We ran DFT-r2SCAN on a (131) slab of orthorhombic AlCuPt3 (space group Cmcm) and found that its E_vac − E_F is 4.95 eV.